Computed values

formula  symmetry  case  functional  ionization potential (semilocal DFT) [eV]  semilocal EA [eV]
monoclinic GePN₃  P2₁, No. 4  (100) face, atoms: as cut  r²SCAN+rVV10  6.19  1.72